Computed values

- α-cristobalite SiO2(101) with 4.9 single silanols per nm², N atom (in a molecule with no bond to the surface; bonded to 2 C and Si) of intact adsorbed SiMe2(NMe2)2, coverage 0.61 per nm²: r2SCAN+rVV10 d_N-C 1.45 angstrom, d_N-Si 1.71 angstrom, height along the surface normal, measured from the adsorbate-free slab's topmost heavy atom 2.2 angstrom